tetragonal zirconia, phosphorus incorporated on the oxygen sublattice (P_O), 1 in 16; PBEsol; net spin moment of the cell: 1 μB; largest spin moment on one atom: 0.250 μB
GaAlN2 (space group P3m1), neutral Al vacancy, 36-atom cell; PBE; net spin moment of the cell: 3 μB; largest spin moment on one atom: 0.450 μB
cubic perovskite strontium hafnate, neutral oxygen self-interstitial (O_i), 40-atom cell; LDA; net spin moment of the cell: 2 μB; largest spin moment on one atom: 0.981 μB
rhombohedral GaAlO3 (space group R32), lead incorporated on the aluminum sublattice (Pb_Al), 1 in 8; PBE; net spin moment of the cell: 0.926 μB; largest spin moment on one atom: 0.238 μB
MgZn5S6 (space group Cm), Cu substituting for Zn (site 4 of 5), 1 in 15; PBE; net spin moment of the cell: 0.999 μB; largest spin moment on one atom: 0.327 μB
tetragonal Hf2PtNiGe2 (space group P-4m2), silver incorporated on the nickel sublattice (Ag_Ni), 1 in 4; optB88-vdW (remark: doubtful); net spin moment of the cell: 0.185 μB; largest spin moment on one atom: 0.017 μB
orthorhombic LiLa4AuO8 (space group Cmmm), strontium incorporated on the lanthanum sublattice (Sr_La) (site 2 of 2), 1 in 8; PBEsol (remark: doubtful: the moment doesn't fit the electron count, so bands are partly filled on this k-mesh); net spin moment of the cell: 0.814 μB; largest spin moment on one atom: 0.052 μB
orthorhombic silica (SiO2) (space group Pna2_1), neutral copper at an interstitial site (Cu_i), 24-atom cell; PBE; net spin moment of the cell: 1 μB; largest spin moment on one atom: 0.198 μB
α-beryllium chloride (space group Ibam), tellurium incorporated on the chlorine sublattice (Te_Cl), 25% Te; LDA (VWN); net spin moment of the cell: 1 μB; largest spin moment on one atom: 0.521 μB
smithsonite (zinc carbonate) (space group R-3c), neutral carbon monovacancy (V_C), 40-atom cell; PBEsol; net spin moment of the cell: 4 μB; largest spin moment on one atom: 0.996 μB
hexagonal RbMgBO3 (space group P6_3/mmc), silicon incorporated on the boron sublattice (Si_B), 1 in 6; PBEsol+D3; net spin moment of the cell: 1 μB; largest spin moment on one atom: 0.501 μB
Na2ThF6 (space group P-62m), neutral Th-on-Na antisite, 27-atom cell; r2SCAN+rVV10; net spin moment of the cell: 3 μB; largest spin moment on one atom: 0.497 μB